[r2SCAN+rVV10] fluorinated monoclinic ZrO2(001), with 7.5 bridging F per nm², etch step HF(g) → F (on 1 Zr) + H (on 1 O) (HF splitting its H-F bond, starting over Zr and O), 1.07 nm² supercell (remark: charges from the smooth valence density): total Bader charge of the atoms that came from the gas (with the products adsorbed) = -0.03 e
[HSE06] diamond cubic Si (space group Fd-3m, #227), Zn-F pair (Zn_Si–F_i), μ_tot(q = 0) = 1 μB, μ_tot(q = -1) = 0 μB (remark: such values missed their lab check): relaxation energy (charge 0, from the geometry of charge -1) = 0.16 eV, Huang Rhys factor (charge 0, from the geometry of charge -1) = 7.5, effective phonon energy (charge 0, along the 0/-1 configuration coordinate) = 21 meV, relaxation energy (charge -1, from the geometry of charge 0) = 0.20 eV, Huang Rhys factor (charge -1, from the geometry of charge 0) = 7.9, effective phonon energy (charge -1, along the 0/-1 configuration coordinate) = 25 meV
[PBEsol on HSE06 geometries] C-type O3Y2, Ge-Ge pair (GeY–GeY), charge +1, spin 1/2, on the Y site with 6 O at a mean 2.28 Å and the Y site with 6 O at a mean 2.28 Å, about C1 symmetry, nucleus: O with 3 Y at 2.17 to 2.23 Å, 2.59 Å from the atom with the most spin (remark: this charge is never the stable one): isotropic ¹⁷O hyperfine coupling a = -34.2 MHz, axial ¹⁷O hyperfine coupling b (A∥ = a + 2b) = -9.20 MHz, quadrupole coupling eQVzz/h of ¹⁷O = -1.99 MHz, net spin on the atom (in its Voronoi cell) = 0.075 electrons
[HSE06] ordered Hf0.5Zr0.5O2 (space group Pc, #7), Ta substituting for Hf (TaHf), μ_tot(q = 0) = 1 μB, μ_tot(q = -1) = 2 μB (remark: such values missed their lab check): relaxation energy (charge 0, from the geometry of charge -1) = 0.84 eV, Huang Rhys factor (charge 0, from the geometry of charge -1) = 15, effective phonon energy (charge 0, along the 0/-1 configuration coordinate) = 47 meV, relaxation energy (charge -1, from the geometry of charge 0) = 0.72 eV, Huang Rhys factor (charge -1, from the geometry of charge 0) = 13, effective phonon energy (charge -1, along the 0/-1 configuration coordinate) = 44 meV
[r²SCAN] CoSi2 (space group Fm-3m, #225), K substituting for Si (KSi) (remark: not checked against measurements): solution energy (against bulk K and bulk Si) = 6.24 eV
[r2SCAN+rVV10] cubic (zinc-blende) ZnS(110) with a 1:1 H2S:top-layer Zn ratio, one third of the H2S split to SH + H, C atom (in C6H7N; bonded to 2 C and N) of reacted aniline (bonded to the surface, from which H2S came loose), surface coverage 0.82 nm⁻² (remark: the surface is metastable, as it has a lower form; other products may be lower): bond length C-C = 1.39 Å, bond length C-N = 1.44 Å, height above the adsorbate-free surface's top heavy atom = 0.9 Å
[DD-RSH-CAM] Si2CN4 (space group Aea2), Al on C's site: distance from the Al atom to its nearest neighbour, N (charge -3) = 1.71 Å, displacement of the Al atom from the lattice site (charge -3) = 1.08 Å
[optB88-vdW on rev-vdW-DF2 geometries] bare (110) surface of NiAl, ordered monolayer of the sulfonic acid C4H10O3S (R-SO3H → RSO3* + ½ H2, R = butyl), molecules packed at 4.33 per nm², 1 to a cell (remark: not checked against measurements; noisy by about 0.05 eV): work function of the uncoated surface = 4.91 eV
[r²SCAN] Cu (space group Fm-3m, #225), periodically ordered alloy containing 1 Ir_Cu per 16 Cu lattice sites, Cu15Ir, no net charge, symmetry Im-3m, stretched along [110], other stresses zero: true tensile stress (at 1% tensile strain) = 1.50 GPa, true tensile stress (at 2.5% tensile strain) = 3.34 GPa, true tensile stress (at 5% tensile strain) = 5.15 GPa, true tensile stress (at 6.2% tensile strain) = 5.60 GPa, true tensile stress (at 7.5% tensile strain) = 5.70 GPa, true tensile stress (at 8.1% tensile strain) = 5.61 GPa
[r2SCAN+rVV10//rev-vdW-DF2] SiH3N(CH3)2 adsorbed on Si-terminated C54-TiSi2(111) precovered with 4.4 CH3CH(CH3)O per nm², 1.36 nm² cell (remark: the same calculation in rev-vdW-DF2 missed its lab check on clean surfaces; the surface itself rearranges; the layer rearranges into a lower form than its reference; an adsorbed state may be short-lived; it may split as it lands; the search may have missed a lower arrangement of the layer): adsorption energy (negative if bound) = -0.33 eV
[r2SCAN with half a core hole] amorphous Ga-Zn-O with Ga:Zn = 5:1, O atom (neighbours Ga at 1.83 Å (which has 4 O), Ga at 1.93 Å (4 O), Ga at 2.13 Å (5 O), Zn at 2.24 Å (4 O)), pristine structure from quench run 1, 1 eV line broadening, absolute energy scale set by the measured peak of ZnO (remark: not checked against measurements; a learned potential made the glass): peak cross-section of the O K-edge absorption (1st of 3 peaks) = 1.56 Mb, peak cross-section of the O K-edge absorption (2nd of 3 peaks) = 0.83 Mb, peak cross-section of the O K-edge absorption (3rd of 3 peaks) = 0.60 Mb
[HSE06] carbon substituting for oxygen together with added hydrogen near the amorphous Al2O3/amorphous InGa3Zn2O8 interface, within non-crystalline InGa3Zn2O8, 1.0 Å from interface no. 1 (remark: one site in one model; the passivant doesn't stay bonded at the defect; its depth differs with its charge; this method missed its lab check): isotropic C-13 hyperfine coupling of the atom with the most spin (charge state +6) = 175.8 MHz
[PBEsol] AlN (space group F-43m, #216), [100] tensile deformation with full transverse and shear relaxation (remark: the same calculation in r2SCAN missed its lab check; in r2SCAN an instability sets in before the peak): ideal tensile strength (first peak of the true stress) = 90.6 GPa
[r2SCAN+rVV10] w-AlN:Y with Y at 33.3% of cation sites, (0001) layer, 0% biaxial strain, one quasi-random Al32Y16N48 structure, lowest polarization-inversion path found with no constraint on the path, 48 formula units (remark: not checked against measurements): switching barrier = 27.7 meV per formula unit
[RPBE//r2SCAN+rVV10] SH/H-terminated Ge(100)-(2×1), one of each per dimer, with all SH groups on the same side of the dimer row, reaction S-H* + Si2Cl6 → S-Si(SiCl3)Cl2* + HCl (first ligand exchange; SiCl3 = trichlorosilyl), surface cell area 1.28 nm² (remark: not checked against measurements): adsorption energy before reaction (negative if bound) = 0.26 eV, reaction energy (from the separated reactants to the separated products) = 1.25 eV, reaction energy (from the separated reactants to the separated products, at the best site found) = 0.59 eV, reaction energy (from the separated reactants to the adsorbed products, before desorption) = 1.61 eV, desorption energy of the gaseous product = -0.36 eV
[HSE06 on r2SCAN geometries] amorphous In-Ga-Zn-O (In:Ga:Zn = 1:3:2), H atom (neighbours Zn at 1.82 Å (which has 3 O), In at 1.96 Å (4 O), Zn at 2.00 Å (3 O); nearest O at 2.63 and 2.84 Å) at interstitial H (charge -1; as H on metal; nearest metals Zn at 1.8 Å, In at 2.0 Å, Zn at 2.0 Å, Ga at 3.1 Å and Zn at 3.6 Å) (remark: such values missed their lab check, which had only other elements; a learned potential made the glass; usually not the lowest form at this charge; includes a lasting rearrangement of the glass; the sign means little, as η is near 1): quadrupole coupling C_Q of ²H = 0.037 MHz, field-gradient asymmetry η = 0.96
[HSE06] zinc-blende InP (space group F-43m), In on P's site, in its lowest form at each charge: change in formation energy at a hydrostatic volume change of -1.5% (charge +1, Fermi level at the valence band top) = 136 meV, change in formation energy at a hydrostatic volume change of +1.5% (charge +1, Fermi level at the valence band top) = -134 meV, change in formation energy at -2% biaxial strain in the (001) plane in the most favourable orientation (charge +1, Fermi level at the valence band top) = 227 meV, change in formation energy at +2% biaxial strain in the (001) plane in the most favourable orientation (charge +1, Fermi level at the valence band top) = -55 meV, change in formation energy at -1% strain under uniaxial stress along [110] in the most favourable orientation (charge +1, Fermi level at the valence band top) = 91 meV, change in formation energy at +1% strain under uniaxial stress along [110] in the most favourable orientation (charge +1, Fermi level at the valence band top) = -11 meV
[harmonic transition-state theory on optB88-vdW//rev-vdW-DF2] reaction Ti(CH3NCH2)(N(CH3)2)* → Ti(N(CH3)2)* + CH3NCH2* on Si/Ti-terminated Ti5Si3(0001) (remark: the same calculation in rev-vdW-DF2 missed its lab check on barriers; the program warned about an electronic state): log10 of the forward rate constant in s⁻¹ (200 °C) = 4.8, log10 of the forward rate constant in s⁻¹ (300 °C) = 6.3, log10 of the forward rate constant in s⁻¹ (400 °C) = 7.3, log10 of the backward rate constant in s⁻¹ (300 °C, per site at unit coverages) = 10.7
[PBEsol on HSE06 geometries] polar orthorhombic HfO2 (space group Pca2_1, #29), N-N pair (NO–NO), charge +3, spin 1/2, on the O site with 3 Hf at a mean 2.10 Å and the O site with 4 Hf at a mean 2.18 Å, about C1 symmetry, nucleus: Hf with 5 O at 1.96 to 2.16 Å and 2 N at 2.24 to 2.40 Å, 2.4 Å from the atom with the most spin (remark: the electron may be partly the host's own): net spin on the atom (in its Voronoi cell) = 0.060 electrons
[harmonic transition-state theory on RPBE//rev-vdW-DF2] H abstraction from adsorbed Ir(acac)3, giving Ir(CH3C(O)CC(CH3)O)(acac)2* and H*, on iridium(211) bearing an H precoverage of 5.5 nm⁻², 1.82 nm² cell, acac: acetylacetonate (remark: any barrier to entering the layer is left out; may be too fast, as any rise to the separated fragments isn't counted): log10 of the reaction probability per collision from the gas (300 °C, if the layer doesn't block it) = -25.4
[PBE0-D3(BJ)//ωB97X-D3(BJ)] the reactant complex of the gas-phase ligand exchange Al(CH3)2Cl + Si(CH3)3(N(CH3)2) → Al(N(CH3)2)(CH3)Cl + Si(CH3)4, singlet (remark: not checked against measurements): enthalpy at 298 K relative to the separated reactants = -117.2 kJ/mol
[harmonic transition-state theory on rev-vdW-DF2] the reaction H2O* → OH* + H* on Rh(211) precovered with 1.7 (EtCp) per nm², 1.78 nm² cell (remark: this method missed its lab check on clean surfaces' barriers): log10 of the forward rate constant in s⁻¹ (200 °C) = 6.9, log10 of the forward rate constant in s⁻¹ (300 °C) = 7.9, log10 of the forward rate constant in s⁻¹ (400 °C) = 8.6, log10 of the backward rate constant in s⁻¹ (300 °C, per site at unit coverages) = 3.8
[ωB97X-D3(BJ)] gas-phase addition Mo((CH3)3CN)2(N(CH3)2)2 + BH3 → MoH(BH2NC(CH3)3)((CH3)3CN)(N(CH3)2)2 (remark: a species has a lower, rearranged form): B-H distance (broken bond, in the product) = 2.82 Å, B-H Mayer bond order (broken bond, in the product) = 0.00, Mo-H distance (new bond in the product) = 1.71 Å, Mo-H Mayer bond order (new bond in the product) = 0.89, B-N distance (new bond in the product) = 1.38 Å, B-N Mayer bond order (new bond in the product) = 1.33
[r2SCAN+rVV10] free-standing (010) slab of polar orthorhombic (Pca21) Hf0.5Zr0.5O2 with 6 cation layers, polar axis c, Hf and Zr in alternate planes, 2×1 cell, bare, doped with 2 La for Hf and 1 O vacancy per 53 Å² cell, dopants in the outermost cation layer (remark: not checked against measurements; includes a lasting rearrangement of the host): mean effective coordination number of La = 5.5, mean bond length of La = 2.418 Å, mean Bader charge of La = 2.16 e, shortest distance from La to La = 4.65 Å, shortest distance from La to O vacancy = 2.61 Å, mean change in the bond vectors far from the dopants = 0.02 Å
[PBEsol ΔSCF on r2SCAN+rVV10 geometries] Al(111) (clean surface), Ru atom (in C5H5Ru; bonded to 5 C, and to 4 Al of the surface) of the adsorbed product of the step RuCp2 → Ru(C5H5)* + C5H5*, surface coverage 0.91 nm⁻² (remark: its lab check passed, but had no case like this; its calibration, in a metal, may not carry over; the product may have lower forms; less sure for a transition metal in a compound): core-level Ru 3d5/2 binding energy (from the Fermi level, calibrated to one measured line) = 279.34 eV
[LAK ΔSCF on r2SCAN geometries] amorphous Ga-Zn-O with Ga:Zn = 1:5, Zn atom (with a share of the trapped electrons; neighbours O at 2.03, 2.08 and 2.10 Å; nearest metal Zn at 2.44 Å; 1.54 Å from the defect) at an O vacancy (charge 0; the missing O was bonded to 4 Zn; nearest metals Zn at 1.5 Å, Zn at 1.7 Å, Zn at 2.4 Å, Zn at 2.9 Å and Zn at 3.0 Å) (remark: not checked against measurements; a learned potential made the glass; includes a lasting rearrangement of the glass): core-level Zn 2p binding-energy shift (relative to its element's mean in the defect-free film) = -0.24 eV
[r²SCAN] Zr-segregated Ru(0001)/3C-SiC(111) coincidence interface, Si-terminated, substituting on the most compressed Ru site, one solute atom per 0.76 nm², matched at 4:3 surface cells, rotated by 30°, SiC strained by 1.4% and 1.4% (remark: not checked against measurements; an idealized interface, with no sites tried inside the SiC): segregation energy from a substitutional site in bulk Ru (negative if bound) = 0.12 eV
[r2SCAN-D4/SMD//B3LYP-D4] splitting of Zn(OH)(H2O)2-OZn(OH)(H2O)2 at the Zn-O linkage by aqueous H2SO4 etchant (cluster model for IGZO, ITO and other In, Ga, Zn or Sn oxides), 3 additional explicit water molecules, 1 M preassociated etchant, incoming ligand binds to the metal first (remark: this method missed its lab check; includes the metal's uptake of water; the metal may hold too few waters; forms with a further bridge, which can be much lower, were left out): Gibbs energy of the second transition state relative to the separated reactants (Zn-O breaks, 25 °C) = -92.9 kJ/mol
[RPBE] Rh vacancy migration along the Σ3 [1-10](111) symmetric tilt GB of RhAl (CsCl structure) (remark: not checked against measurements): segregation energy from the same defect in bulk RhAl (negative if bound) = -0.05 eV
[optB86b-vdW on r2SCAN geometries] TiC (space group Fm-3m), In migration by the vacancy mechanism, on C's site, paired with a vacancy of C, rich limits set by the pure elements or spontaneous vacancies, ignoring other compounds (remark: the same calculation in r2SCAN missed its lab check; diffusion in real samples may be far faster): activation energy of diffusion with equilibrium vacancies (Ti-rich) = 2.98 eV, activation energy of diffusion with equilibrium vacancies (C-rich) = 3.85 eV
[HSE06] zinc-blende SeZn, As substituting for Se (AsSe), most stable geometry for each charge state (remark: the spin is unsure; not checked against measurements): lowest principal value of the elastic dipole (positive if it expands the crystal) (charge +1, Fermi level at the valence band top) = 3.0 eV, middle principal value of the elastic dipole (positive if it expands the crystal) (charge +1, Fermi level at the valence band top) = 8.8 eV, highest principal value of the elastic dipole (positive if it expands the crystal) (charge +1, Fermi level at the valence band top) = 11.4 eV
[PBEsol] hydroxylated hexagonal La2O3(0001) surface with 10.0 OH/nm², band of the antisymmetric La-O stretch of OH bonded to three La (mixed with the bend of OH bonded to three La; one mode per cell) at the reacting site before the step O-H* + SiMe3(NMe2) → O-SiMe3* + HNMe2, 1.2 nm² supercell (remark: not checked against measurements; one of several forms of this termination; less sure, as it couples to atoms that were held): infrared intensity (per cell, field normal to the surface) = 0.6 km/mol